Computed values

Task: estimate the r²SCAN, against HSE06's band edges result for the point defect Al_Si in Sn5Zn12Si7N24 (P1).
Answer: defect acceptor level above the valence band edge 0.47 eV and energy separation between the deepest defect level and the nearest band edge 0.47 eV

Task: estimate the a hydrogen-like model (on r²SCAN's band mass) result for the point defect Li_Zn in InZn2AgS4 (Pmn21) (remark: a hydrogen-like estimate).
Answer: defect acceptor level above the valence band edge 0.11 eV and energy separation between the deepest defect level and the nearest band edge 0.11 eV